Computed values

tetragonal CrNi9Ge2 in #123; r2SCAN; states at the Fermi level 0.64 per eV per atom
CrRh2Cu in P4/mmm; r2SCAN; log moment slope with log volume 1.41; hydrostatic bulk modulus 201 GPa
hexagonal ScPdGe in #187; r2SCAN; states at the Fermi level per eV per atom of its element (Sc 3d) 0.70; states at the Fermi level per eV per atom of its element (Pd 4d) 0.15; states at the Fermi level per eV per atom of its element (Ge 4s) 0.018; states at the Fermi level per eV per atom of its element (Ge 4p) 0.30
CrMnIrGa in F-43m; r2SCAN; states at the Fermi level per eV per atom of its element (Cr 3d) 0.68; states at the Fermi level per eV per atom of its element (Mn 3d) 0.23; states at the Fermi level per eV per atom of its element (Ir 5d) 0.31; states at the Fermi level per eV per atom of its element (Ga 4s) 0.026; states at the Fermi level per eV per atom of its element (Ga 4p) 0.20
hexagonal Ca3InN3 in #176; r2SCAN; bulk over shear modulus 1.54; longitudinal sound speed 6.26 km/s; transverse sound speed 3.69 km/s; mean sound speed 4.09 km/s; Debye temperature 472 K; minimum lattice thermal conductivity 1.1 W/(m K)
monoclinic Rb2AsHCl6 in #8; r2SCAN+rVV10; volume 26.1 Å³ per atom
trigonal SrCaCu2Zn2 in #164; r2SCAN; interband ε2 (3 eV) 5.1; interband ε2 (5 eV) 2.8
Zr2Fe3Ni4 in C2/m; r2SCAN; mean Bader charge (Zr) 1.58 e; mean Bader charge (Fe) -0.20 e; mean Bader charge (Ni) -0.64 e
RbGaBr3 in P21/c; r2SCAN+rVV10; nearest neighbours (Ga–Br) 2.38 Å; nearest neighbours (Ga–Ga) 2.38 Å; nearest neighbours (Rb–Br) 3.42 Å
RbK2SbCl6 in R3; HSE06; calculated band gap 4.53 eV
CeN in Fm-3m; r2SCAN; plasma frequency 3.28 eV; rms Fermi velocity 2.68 ×10⁵ m/s; resistivity times mean free path 16.4 ×10⁻¹⁶ Ω m²; spin polarisation of current -36 %
orthorhombic FeNi2 in #63; r2SCAN; energy of formation 0.02 eV per atom
monoclinic KTaS4 in #15; r2SCAN+rVV10; mean electron mass 0.53 electron masses
cubic Li2Pd3B in #212; r2SCAN; electrons per atom (filled shells, Pd 4d) 9.3; band centre from the Fermi level (filled shells, Pd 4d) -3.13 eV; electrons per atom (filled shells, B 2p) 2.5; band centre from the Fermi level (filled shells, B 2p) -4.07 eV
Hf3FeZn in Fmmm; r2SCAN; nearest neighbours (Zn–Zn) 2.31 Å; nearest neighbours (Hf–Fe) 2.54 Å
trigonal SrSnIrO6 in #163; r2SCAN; field gradient Vzz (Sr) -3.16 ×10²¹ V/m²; field gradient's asymmetry (Sr) 0.07; quadrupole coupling size (Sr) 23.3 MHz; highest NQR line (Sr) 3.88 MHz; field gradient Vzz (Sn) 6.33 ×10²¹ V/m²; field gradient's asymmetry (Sn) 0.05
tetragonal Fe2Pd9In in #123; r2SCAN; shear modulus 59.8 GPa; Young's modulus 161 GPa; Poisson ratio 0.35; density 11 g/cm³; hydrostatic bulk modulus 176 GPa; universal anisotropy index 0.89
trigonal silver hexafluoroarsenate in #163; r2SCAN; mean Bader basin volume (Ag) 20.4 Å³; mean Bader basin volume (As) 5.1 Å³; mean Bader basin volume (F) 14.3 Å³
orthorhombic CuMgPtO4 in #74; r2SCAN; sizes of spin moments (with spin-orbit coupling, Cu) 0.66 μB
cubic Fr2KInF6 in #225; r2SCAN; electrons per atom (filled shells, K 3p) 6.0; band centre from the valence band top (filled shells, K 3p) -9.12 eV; electrons per atom (filled shells, In 5s) 0.4; band centre from the valence band top (filled shells, In 5s) -3.29 eV; electrons per atom (filled shells, In 5p) 0.6; band centre from the valence band top (filled shells, In 5p) -2.06 eV
orthorhombic SrAg5Se4 in #71; r2SCAN; plasma frequency 2.13 eV; rms Fermi velocity 2.88 ×10⁵ m/s; resistivity times mean free path 34.6 ×10⁻¹⁶ Ω m²; lowest plasma frequency 1.08 eV; highest plasma frequency 2.75 eV; resistivity times mean free path along best axis 23.7 ×10⁻¹⁶ Ω m²
orthorhombic Y4IrSe3 in #65; r2SCAN; states at Fermi level with spin-orbit coupling 0.54 per eV per atom
tetragonal Cu3Ag5 in #99; r2SCAN; mean interband ε2 from 800 to 2500 nm 8.4
monoclinic Ca3Pt2Sn4 in #12; r2SCAN; wavelength (dip in reflectance) 550 nm; reflectance (dip in reflectance) 43 %
tetragonal La2Ag3Zn4In in #115; r2SCAN; absorption of a small sphere in water (400 to 700 nm) 27 μm²/μm³; absorption of a small sphere in water (700 to 1350 nm) 5.0 μm²/μm³
rhombohedral Au6Zn8Ga in #148; r2SCAN; plasma frequency 6.19 eV; rms Fermi velocity 9.82 ×10⁵ m/s; resistivity times mean free path 13.7 ×10⁻¹⁶ Ω m²; lowest plasma frequency 5.50 eV; highest plasma frequency 6.50 eV; resistivity times mean free path along best axis 12.9 ×10⁻¹⁶ Ω m²
C30H26Co3O16 in P-1; r2SCAN+rVV10; effective density of valence states at 300 K 1.1e+21 per cm³; distance to the next valence band of its spin 0.00 eV; distance to the valence top of the other spin 0.05 eV
Sc2Cu2Sn in P4/mbm; r2SCAN; energy of formation -0.47 eV per atom
monoclinic Ni3Rh2B2 in #12; r2SCAN; energy of formation -0.24 eV per atom
monoclinic Sc2I3Br in #12; r2SCAN+rVV10; sizes of spin moments (with spin-orbit coupling, Sc) 0.59 μB
TbFe2Al10 in Cmcm; r2SCAN; net moment without 4f moments 0.00 μB per formula unit
Li2MnRuO6 in C2; r2SCAN+U; calculated band gap 0.41 eV